Simulation summary

We ran PBEsol, at 300 K with vibrations on Ni3In in P63/mmc and found that its volume at 300 K with vibrations by PBEsol is 12.66 Å³ per atom.